Computed values

a Rh₅Cu(100) slab (space group C2/m) (11.9 Å film) was studied in hybrid DFT (HSE06), where its density of states within about 0.2 eV of the Fermi level equals 0.816 states/eV per atom.

a Ba₂MnO₄(001) slab (space group I4/mmm) (13.1 Å film) was studied in DFT (PBEsol) (remark: not the ground state), where its density of states within about 0.2 eV of the Fermi level equals 0.177 states/eV per atom, its spin polarisation near the Fermi level equals 99.70 % and its largest spin moment on one atom equals 2.460 μB.

a Rh₃In(100) slab (space group I4/mmm) (3.9 Å film) was studied in DFT (PBEsol), where its density of states within about 0.2 eV of the Fermi level equals 1.439 states/eV per atom.

Within DFT (PBEsol), MgLa2 (space group Cmcm) is found to have a density of states within about 0.2 eV of the Fermi level of 1.160 states/eV per atom.

Within DFT (r2SCAN), a CrPt₅(110) slab (space group P4/mmm) (7.7 Å film) is found to have a density of states within about 0.2 eV of the Fermi level of 1.073 states/eV per atom, a spin polarisation near the Fermi level of 33.64 % and a largest spin moment on one atom of 3.749 μB.

a Hf₆Si₂P(101̄0) slab (space group P6̄2m) (6.2 Å film) was studied in DFT (PBEsol), where its density of states within about 0.2 eV of the Fermi level equals 1.165 states/eV per atom.

Within DFT (PBEsol), a FePt₅(101̄0) slab (space group P6̄2m) (4.1 Å film) is found to have a density of states within about 0.2 eV of the Fermi level of 1.429 states/eV per atom and a largest spin moment on one atom of 3.270 μB.

The (101) surface of LaCu2Zn4 (space group I4/mmm) (4.0 Å film) was studied in DFT (r2SCAN), where its density of states within about 0.2 eV of the Fermi level equals 0.662 states/eV per atom.

Within DFT (r2SCAN), a WRu₂Zn(110) slab (space group P4/mmm) (6.5 Å film) is found to have a density of states within about 0.2 eV of the Fermi level of 0.885 states/eV per atom.

Within DFT (LDA), VMo (space group Pm3̄m) is found to have a density of states within about 0.2 eV of the Fermi level of 0.672 states/eV per atom and a mean Fermi velocity of 6.798 10⁵ m/s.

a Pt₂Cu(0001) slab (space group P6₃/mmc) (6.6 Å film) was studied in PBEsol+SOC (remark: doubtful), where its density of states within about 0.2 eV of the Fermi level equals 1.204 states/eV per atom.

Within vdW-DF3-opt2, a 2D sheet of Hf₃Te₂ (space group I4/mmm) (2 layers) is found to have a density of states within about 0.2 eV of the Fermi level of 0.559 states/eV per atom.

a Nb₂Ti₃C₅(100) slab (space group C2/m) (17.8 Å film) was studied in DFT (PBEsol), where its density of states within about 0.2 eV of the Fermi level equals 0.318 states/eV per atom.

Within hybrid DFT (HSE06), the (11-20) surface of La2GaAl2Ge (space group P-6m2) (8.6 Å film) is found to have a density of states within about 0.2 eV of the Fermi level of 0.557 states/eV per atom.

a LaRuGe₃(100) slab (space group I4mm) (6.6 Å film) was studied in hybrid DFT (HSE06), where its density of states within about 0.2 eV of the Fermi level equals 0.352 states/eV per atom.

a BaFe₂Se₄(101) slab (space group I4/m) (4.3 Å film) was studied in TASK (remark: not the ground state; doubtful), where its density of states within about 0.2 eV of the Fermi level equals 0.809 states/eV per atom.

Within DFT (r2SCAN), a Zr₂TaMoC₄(112̄0) slab (space group R3m) (8.0 Å film) is found to have a density of states within about 0.2 eV of the Fermi level of 0.303 states/eV per atom.

Within rev-vdW-DF2, the (10-10) surface of LaPd2Ga (space group R-3m) (7.6 Å film) is found to have a density of states within about 0.2 eV of the Fermi level of 0.666 states/eV per atom.

Within hybrid DFT (HSE06), a Sr₂SnSb₂(100) slab (space group P4/mbm) (8.2 Å film) is found to have a density of states within about 0.2 eV of the Fermi level of 0.459 states/eV per atom.

a Fe₅Co₆Si(001) slab (space group Immm) (5.9 Å film) was studied in hybrid DFT (HSE06), where its density of states within about 0.2 eV of the Fermi level equals 0.134 states/eV per atom, its spin polarisation near the Fermi level equals 52.43 % and its largest spin moment on one atom equals 3.418 μB.

A (001) film of Sc3Zr2Co2 (about 15 Å thick (on the ordered crystal's own axes)) was studied in MS-PBEl, where its density of states within about 0.2 eV of the Fermi level equals 1.281 states/eV per atom.

Within DFT (PBEsol), a Mg₅Pt₂(001) slab (space group C2/c) (7.5 Å film) is found to have a density of states within about 0.2 eV of the Fermi level of 0.437 states/eV per atom.

a Ti₃Sn(010) slab (space group Cmcm) (5.2 Å film) was studied in r2SCAN+D3(BJ), where its density of states within about 0.2 eV of the Fermi level equals 1.752 states/eV per atom.

Within DFT (r2SCAN), an IrNi₃(110) slab (space group P4/mmm) (5.5 Å film) is found to have a density of states within about 0.2 eV of the Fermi level of 1.403 states/eV per atom, a spin polarisation near the Fermi level of -52.23 % and a largest spin moment on one atom of 0.902 μB.

Within DFT (PBEsol), a Nb₄Rh(101̄1) slab (space group R3̄m) (11.4 Å film) is found to have a density of states within about 0.2 eV of the Fermi level of 1.058 states/eV per atom.

Within hybrid DFT (HSE06), a (100)-oriented film of TiNi₂Al₅ (about 8 Å thick (on the ordered crystal's own axes), with Pt for the outermost Al) is found to have a density of states within about 0.2 eV of the Fermi level of 0.525 states/eV per atom.

BaGa₂Si₂ (space group Cmcm) was studied in hybrid DFT (HSE06), where its density of states within about 0.2 eV of the Fermi level equals 0.108 states/eV per atom.

Within hybrid DFT (HSE06), a WCr₂(101̄0) slab (space group P6₃/mmc) (12.4 Å film) is found to have a density of states within about 0.2 eV of the Fermi level of 0.615 states/eV per atom.

Rh₄Ni (space group I4/mmm) was studied in DFT (r2SCAN), where its density of states within about 0.2 eV of the Fermi level equals 1.389 states/eV per atom.

a CoPd₂(001) slab (space group C2/m) (5.9 Å film) was studied in HSE03, where its density of states within about 0.2 eV of the Fermi level equals 0.280 states/eV per atom, its spin polarisation near the Fermi level equals -24.55 % and its largest spin moment on one atom equals 2.444 μB.

Within DFT (PBEsol), a (110)-oriented film of LaSb (about 15 Å thick, with Lu for the outermost La) is found to have a density of states within about 0.2 eV of the Fermi level of 0.577 states/eV per atom.

Within DFT (r2SCAN), a ScAg₂Zn(001) slab (space group Cmcm) (6.9 Å film) is found to have a density of states within about 0.2 eV of the Fermi level of 1.030 states/eV per atom.